{"compound": "rhombohedral Hf3BN", "space_group": "No. 166", "method": "r2SCAN", "volume [Å³ per atom]": 14.5}
{"compound": "orthorhombic Ca2InGaO5", "space_group": "No. 46", "method": "r2SCAN", "volume [Å³ per atom]": 13.3}
{"compound": "W3TeS5", "space_group": "Pnma", "system": "(100) surface", "method": "r2SCAN", "surface energy [J/m²]": 0.03}
{"compound": "rhombohedral Ti2Fe3Sb2", "space_group": "No. 160", "method": "r2SCAN", "formation energy [eV per atom]": -0.22}